- orthorhombic Ag3 At1 Cl2 [No. 44]: r²SCAN calculated E<sub>g</sub> (direct) 1.290 eV
- tetragonal Ru2 V1 Zn1 [No. 123]: HSE06 wavenumber of the lowest-lying optical phonon at the Brillouin zone centre (negative if imaginary) 98.10 cm^-1
- orthorhombic Mo1 Si2 Ti1 [No. 71]: HSE12+SOC average DOS within approximately ±0.2 eV of the Fermi level 0.403 states/eV per atom, ⟨v<sub>F</sub>⟩ 6.716 10⁵ m/s
- Zn2HgAsI3 [Pm], +2.4% biaxial strain in the (010) plane: GGA-PBEsol calculated E<sub>g</sub> (direct) 0.582 eV
- tetragonal K3 O8 Ta1 [No. 121]: LDA volume per atom 13.7 Å^3/atom
- orthorhombic Al1 Mo3 [No. 63]: OFR2 average DOS within approximately ±0.2 eV of the Fermi level 0.917 states/eV per atom
- orthorhombic Cu2 Ir2 Mo1 W3 [No. 21]: MACE-MPA-0 (machine-learned potential) shear modulus (VRH average) 104.0 GPa, Hill-averaged Young's modulus 280.9 GPa, highest phonon frequency at q = 0 for the cell used in the calculation 217.4 cm^-1, W<sub>2</sub>IrCu–Mo<sub>2</sub>IrCu mixing energy (I4/mmm endmembers as reference) 0.794 meV/atom, Voigt-Reuss-Hill Poisson ratio ν<sub>VRH</sub> 0.351, speed of sound (longitudinal, polycrystalline) 5.229 km s⁻¹
- BaPb2N2 [P-3m1]: GGA-PBEsol (remark: without LO-TO splitting) highest-frequency Γ mode without LO–TO splitting 457 cm^-1